Crystal, Space group, Theory, Surface energy σ [J m-2]
tetragonal ordered La4Sn0.25Si2.75(1 2 0), P-4, r²SCAN, 1.03